Simulation summary

We ran WC on rhombohedral AuCuSn2 in R3, No. 146 and found that its N(E) within ~0.4 eV of EF is 0.350 states/eV per atom.
Measurements on bulk TiO2 (rutile, P42/mnm) find a smallest direct gap of 3.2 eV. When the (001) facet of rutile titania (film 7.3 angstroms in thickness) is calculated with HSE06, the calculated Eg (direct) is 3.285 eV.